When a surface O atom (bonded to 3 Mo, and to Si of the adsorbate; 0.3 Å above the adsorbate-free surface's top heavy atom) beside reacted SiMe3(OMe) (split into C3H9Si (on O) and CH3O (on Mo)) on Mo(110) slab with a p(2×1) array of O adatoms in threefold-coordinated hollows (½ monolayer) (surface concentration Γ = 0.89 nm⁻²) is calculated with r2SCAN+rVV10 (remark: other products may be lower), the shortest bond length O-Mo is 2.14 Å, the longest bond length O-Mo is 2.25 Å and the bond length O-Si (to the adsorbate) is 1.71 Å. When the gas-phase dissociation Ta(NtBu)H2 → Ta(NtBu)H + H is calculated with r2SCAN-D4//ωB97X-D3(BJ) (remark: not checked against measurements; a ground state's spin is unsure; lacks the spin-orbit correction), the bond dissociation energy at 0 K is 3.31 eV. When interstitial H near the SiO2/Si(111) interface (2.0 Å from interface 2 in a-SiO2, bonded to 1 O for q = +1 and to 1 H for q = -1) is calculated with DFT-HSE06 (remark: one site in one model; the defect moves or rebonds away from this site; this method missed its lab check), the effective correlation energy U (charge 0) is 0.15 eV. We ran optB88-vdW//r2SCAN+rVV10 on the reaction [C2H5O]* + Mo(cht)(CO)3 → [C2H5O]Mo(cht)(CO)2* + CO (Mo(cht)(CO)3 = tricarbonyl(cycloheptatriene)molybdenum) at a full inhibitor layer of ethanol (bound by EtOH + OH* → C2H5O* + H2O; 5.4 per nm²) on amorphous Al2O3 surface bearing 7.2 OH groups per nm² (supercell area of 1.11 nm²) (remark: not checked against measurements; one patch of a glass that a learned potential made; the slab has a lower form) and found that its reaction energy (from the separated reactants to the adsorbed products) is 1.06 eV.